{"formula": "ZrIrAs", "sg": "P31m, trigonal", "case": "neutral As_Ir, 27-atom cell", "xc": "r2SCAN+rVV10", "density of states within about 0.4 eV of the Fermi level [states/eV per atom]": 0.442}
{"formula": "NaBaGaF₆", "sg": "P312, trigonal", "case": "neutral Oᵢ, 27-atom cell, from the pure elements", "xc": "PBEsol", "defect formation energy [eV]": 2.22}
{"formula": "Ti₃In", "sg": "Fm3̄m, cubic", "case": "neutral Nᵢ, 32-atom cell, Ti-rich", "xc": "BEEF-vdW", "remark": "doubtful: it includes the strain energy of another functional's geometry", "defect formation energy [eV]": -2.19}
{"formula": "In₃Se₂", "sg": "R3̄m, rhombohedral", "case": "neutral Arᵢ, 35-atom cell", "xc": "r2SCAN+D3(BJ)-ATM", "density of states within about 0.4 eV of the Fermi level [states/eV per atom]": 0.224}
{"formula": "Cu₃AsS₄", "sg": "P4̄3m, cubic", "case": "Pb_As, 1 in 4", "xc": "HSE06", "remark": "doubtful: it includes the strain energy of another functional's geometry", "substitution energy [eV]": 0.00}
{"formula": "YInAlN₃", "sg": "P2₁, monoclinic", "case": "neutral V_Al, 36-atom cell", "xc": "PBEsol", "net spin moment of the cell [μB]": 3, "largest spin moment on one atom [μB]": 0.542}
{"formula": "PdGeBi", "sg": "C2/m, monoclinic", "xc": "r2SCAN+rVV10", "remark": "doubtful: it includes the strain energy of another functional's geometry", "energy of formation [eV/atom]": -0.18}
{"formula": "K₂MgC₂O₆", "sg": "R3̄m, rhombohedral", "case": "Al_C, 1 in 8", "xc": "vdW-DF-C09", "remark": "doubtful: it includes the strain energy of another functional's geometry", "substitution energy [eV]": 0.35}
{"formula": "SrLaAgSe3", "sg": "C2/m", "case": "neutral La vacancy, 36-atom cell, from the pure elements", "xc": "SevenNet-0 (machine-learned potential)", "defect formation energy [eV]": 6.25}
{"formula": "LaRuCoB₂", "sg": "I4̄m2, tetragonal", "xc": "MACE-MPA-0 (machine-learned potential)", "remark": "without LO-TO splitting", "top optical phonon [cm-1]": 571}
{"formula": "Cr2NiB2", "sg": "Immm", "case": "(010) surface, 10.8 Å film", "xc": "HSE06", "work function [eV]": 5.37}
{"formula": "wurtzite CdO", "sg": "P63mc", "case": "(11-20) surface, 9.1 Å film", "xc": "HSEsol", "electron affinity [eV]": 5.17}
{"formula": "V₅RhPt₄", "sg": "P4/mmm, tetragonal", "xc": "PBEsol", "density of states within about 0.4 eV of the Fermi level [states/eV per atom]": 0.855}
{"formula": "Zr₃Hf₃GeSi₂", "sg": "P6̄2m, hexagonal", "xc": "HSE06", "theoretical band gap [eV]": 0.00}
{"formula": "Ta₃Nb₄Fe", "sg": "P4/mmm, tetragonal", "xc": "PBEsol", "lattice constant a [Å]": 3.214, "lattice constant c [Å]": 12.91}
{"formula": "BeO2", "sg": "Pa-3", "xc": "MS2", "remark": "doubtful: it includes the strain energy of another functional's geometry", "energy of formation [eV/atom]": -1.49}
{"formula": "Ca₂Ag₆Zn (101̄0) surface", "sg": "P3̄m1, trigonal", "case": "10.1 Å film", "xc": "HSE06", "theoretical band gap [eV]": 0.00}
{"formula": "IrNiGe₂Si₂", "sg": "R3̄m, rhombohedral", "case": "neutral V_Ir, 24-atom cell", "xc": "r²SCAN", "mean outward shift of the defect site's first shell of neighbours [Å]": -0.076, "largest shift of a host atom [Å]": 0.364}
{"formula": "MnFeIr2Co2Ga2", "sg": "P-4m2", "case": "Ti substituting for Mn, 1 in 4", "xc": "r²SCAN", "substitution energy [eV]": -1.38}
{"formula": "HfZr₅Au₂N₂", "sg": "I4/mmm, tetragonal", "xc": "r²SCAN", "theoretical band gap [eV]": 0.00}
{"formula": "Cu3SbSe4", "sg": "Pmn21", "case": "Bi substituting for Se (site 1 of 3), 1 in 16", "xc": "LDA", "density of states within about 0.4 eV of the Fermi level [states/eV per atom]": 0.443}
{"formula": "Zr₅Ti₃Co₂Ag₆", "sg": "I4mm, tetragonal", "xc": "r²SCAN", "net moment [μB/atom]": 0.31}
{"formula": "MgCd₂ZnSe₄", "sg": "P3m1, trigonal", "case": "P_Se (next to 3 Mg and 1 Zn), 1 in 16", "xc": "WC", "remark": "doubtful: the moment doesn't fit the electron count, so bands are partly filled on this k-mesh", "net spin moment of the cell [μB]": 0.720, "largest spin moment on one atom [μB]": 0.152}
{"formula": "FeNi₅", "sg": "Amm2, orthorhombic", "xc": "r2SCAN+rVV10", "density of states within about 0.4 eV of the Fermi level [states/eV per atom]": 0.986, "spin polarisation near the Fermi level [%]": -70.16, "largest spin moment on one atom [μB]": 3.019}